{"compound": "TiCrB2", "space_group": "Amm2", "method": "DFT-r2SCAN", "color coordinate L*": 75, "CIELAB a*": 4, "b*": 0.00, "chroma (C*_ab)": 4}
{"compound": "Ti8RhPd3", "space_group": "P4/mmm", "method": "DFT-r2SCAN", "color coordinate L*": 83, "CIELAB a*": -1, "b*": 5, "chroma (C*_ab)": 5}